Calculated properties

At the PBE0-D3(BJ)/SMD//B3LYP-D4 with 12 explicit outer waters level, the aqueous equilibrium [Mg(C2H7O7P2)(H2O)4]⁺ ⇌ [Mg(C2H6O7P2)(H2O)4] + H⁺ (ligand, in any protonation state: 1-hydroxyethane-1,1-diphosphonate) (remark: the same calculation in ωB97M-V/SMD missed its lab check; the method's mean absolute error on like measurements is 2.2 log units) shows an acidity constant pK_a at 25 °C of -2.2. At the ωB97M-V/SMD//B3LYP-D4 with 12 explicit outer waters plus a DLPNO-CCSD(T) correction found without them level, the aqueous equilibrium [Au(SO4)(H2O)]⁻ ⇌ [Au(SO4)(OH)]²⁻ + H⁺ (ligand, in any protonation state: sulfate) (remark: the same calculation in ωB97M-V/SMD missed its lab check; the method's mean absolute error on like measurements is 1.9 log units) shows an acidity constant pK_a at 25 °C of 10.0. At the ωB97M-V/SMD//B3LYP-D4 with 12 explicit outer waters level, the aqueous equilibrium [Ag(C2O4)(H2O)2]⁻ ⇌ [Ag(C2O4)(OH)]²⁻ + H2O + H⁺ (ligand, in any protonation state: oxalate) (remark: this method missed its lab check; the method's mean absolute error on like measurements is 1.6 log units) shows an acidity constant pK_a at 25 °C of 11.0 and a ΔG°_rxn(25 °C) of 62.7 kJ/mol. According to ωB97M-V/SMD//B3LYP-D4 with 12 explicit outer waters plus a DLPNO-CCSD(T) correction found without them, the acid ionization [TaO(C$_2$H$_4$NO$_2$)$_2$(OH)(H$_2$O)](aq) ⇌ H⁺(aq) + [TaO(C$_2$H$_4$NO$_2$)$_2$(OH)$_2$]⁻(aq) (ligand, in any protonation state: glycinate) (remark: the same calculation in ωB97M-V/SMD missed its lab check; the method's mean absolute error on like measurements is 1.9 log units) has an acidity constant pK_a at 25 °C of 6.6. At the ωB97M-V/SMD//B3LYP-D4 with 12 explicit outer waters plus a DLPNO-CCSD(T) correction found without them level, the acid dissociation [Au(C$_3$H$_4$N$_2$)(H$_2$O)]⁺ ⇌ [Au(C$_3$H$_4$N$_2$)(OH)] + H⁺ in water (ligand, in any protonation state: imidazole) (remark: the same calculation in ωB97M-V/SMD missed its lab check; the method's mean absolute error on like measurements is 1.9 log units) shows an acidity constant pK_a at 25 °C of 3.7. At the LC-ωPBE-D3(BJ)/SMD//B3LYP-D4 with no outer waters and a literature proton hydration energy level, the acid dissociation [Ru(CH$_3$N$_5$)$_2$(OH)$_2$(H$_2$O)$_2$]⁺ ⇌ [Ru(CH$_2$N$_5$)(CH$_3$N$_5$)(OH)$_2$(H$_2$O)$_2$] + H⁺ in water (ligand, in any protonation state: 5-aminotetrazolate) (remark: the same calculation in ωB97M-V/SMD missed its lab check; the method's mean absolute error on like measurements is 4.1 log units) shows an acidity constant pK_a at 25 °C of 7.5. According to LC-ωPBE-D3(BJ)/SMD//B3LYP-D4 with no outer waters and a literature proton hydration energy, the acid dissociation [Pd(CH$_3$N$_5$)(OH)(H$_2$O)$_2$]⁺ ⇌ [Pd(CH$_2$N$_5$)(OH)(H$_2$O)$_2$] + H⁺ in water (ligand, in any protonation state: 5-aminotetrazolate) (remark: the same calculation in ωB97M-V/SMD missed its lab check; the method's mean absolute error on like measurements is 4.1 log units) has an acidity constant pK_a at 25 °C of 5.7. At the ωB97M-V/SMD//B3LYP-D4 with 12 explicit outer waters plus a DLPNO-CCSD(T) correction found without them level, the aqueous-phase deprotonation [Sn(NH$_3$)(H$_2$O)$_4$]²⁺ → [Sn(NH$_3$)(OH)(H$_2$O)$_2$]⁺ + H⁺ + H$_2$O (remark: the same calculation in ωB97M-V/SMD missed its lab check; the method's mean absolute error on like measurements is 1.9 log units) shows an acidity constant pK_a at 25 °C of 0.6. According to ωB97M-V/SMD//B3LYP-D4 with no outer waters and a literature proton hydration energy, the aqueous equilibrium [Sn(C2HO4)(H2O)3]⁺ ⇌ [Sn(C2O4)(H2O)2] + H2O + H⁺ (ligand, in any protonation state: oxalate) (remark: this method missed its lab check; the method's mean absolute error on like measurements is 4.1 log units) has an acidity constant pK_a at 25 °C of -7.0 and a ΔG°_rxn(25 °C) of -40.0 kJ/mol. According to LC-ωPBE-D3(BJ)/SMD//B3LYP-D4 with no outer waters and a literature proton hydration energy, the acid ionization [Au(NO$_3$)(H$_2$O)](aq) ⇌ H⁺(aq) + [Au(NO$_3$)(OH)]⁻(aq) (ligand, in any protonation state: nitrate) (remark: the same calculation in ωB97M-V/SMD missed its lab check; the method's mean absolute error on like measurements is 4.1 log units) has an acidity constant pK_a at 25 °C of 5.6. According to LC-ωPBE-D3(BJ)/SMD//B3LYP-D4 with no outer waters and a literature proton hydration energy, the acid ionization [Co(C$_2$H$_5$O$_7$P$_2$)(H$_2$O)$_3$](aq) ⇌ H⁺(aq) + [Co(C$_2$H$_4$O$_7$P$_2$)(H$_2$O)$_3$]⁻(aq) (ligand, in any protonation state: 1-hydroxyethane-1,1-diphosphonate) (remark: the same calculation in ωB97M-V/SMD missed its lab check; the method's mean absolute error on like measurements is 4.1 log units; a ligand is largely a radical, so the oxidation state is only formal) has an acidity constant pK_a at 25 °C of 2.4. According to r2SCAN-D4/SMD//B3LYP-D4 with 12 explicit outer waters, H$_2$O uptake by the [Ni(C$_{10}$H$_{13}$N$_2$O$_8$)]⁻ anion in aqueous solution yielding the [Ni(C$_{10}$H$_{12}$N$_2$O$_8$)(H$_2$O)]²⁻ dianion and H⁺ (ligand, in any protonation state: ethylenediaminetetraacetate) (remark: the same calculation in ωB97M-V/SMD missed its lab check; the method's mean absolute error on like measurements is 2.6 log units; a species may have a lower form) has an acidity constant pK_a at 25 °C of 3.5. According to PBE0-D3(BJ)/SMD//B3LYP-D4 with no outer waters and a literature proton hydration energy, the dissociation of [Ga(C$_3$H$_4$N$_2$)$_2$(H$_2$O)$_4$]³⁺ into [Ga(C$_3$H$_4$N$_2$)$_2$(OH)(H$_2$O)$_3$]²⁺ and H⁺ in water (ligand, in any protonation state: imidazole) (remark: the same calculation in ωB97M-V/SMD missed its lab check; the method's mean absolute error on like measurements is 4.1 log units) has an acidity constant pK_a at 25 °C of -0.7. According to r2SCAN-D4/SMD//B3LYP-D4 with 12 explicit outer waters, the aqueous equilibrium [Sc(C2H6O7P2)(H2O)5]⁺ ⇌ [Sc(C2H5O7P2)(H2O)4] + H2O + H⁺ (ligand, in any protonation state: 1-hydroxyethane-1,1-diphosphonate) (remark: the same calculation in ωB97M-V/SMD missed its lab check; the method's mean absolute error on like measurements is 2.6 log units) has an acidity constant pK_a at 25 °C of 1.2.